DFT results

[B3LYP-D4/C-PCM with no outer waters] aqueous [Al(C5H8NO4)(OH)(H2O)4]⁺ ion, octahedral, singlet, ligand bound by 1 carboxyl O, protonated at amine N; ligand, in any protonation state: L-glutamate: r(Al–O_carboxyl) = 1.914 Å, Al–O(hydroxo) bond length = 1.787 Å, shortest aluminum–water bond length = 1.934 Å, length of the longest aluminum–water bond = 1.975 Å
[B3LYP-D4/C-PCM with no outer waters] [Al(C2O4)3]3- (solvent: water), octahedral, singlet, ligand bound by 6 carboxyl O; ligand, in any protonation state: oxalate: r(Al–O_carboxyl) = 1.905 Å
[B3LYP-D4/C-PCM with no outer waters] [Al(C6H8N3O2)(H2O)3]²⁺ in aqueous solution, octahedral, singlet, ligand bound by 1 amine N, 1 carboxyl O and 1 ring N, protonated at ring N; ligand, in any protonation state: L-histidinate: r(Al–O_carboxyl) = 1.864 Å, bond distance between the aluminum centre and the N donor in the ligand ring = 1.979 Å, Al–N_amine bond distance = 2.003 Å, shortest aluminum–water bond length = 1.920 Å, length of the longest aluminum–water bond = 1.955 Å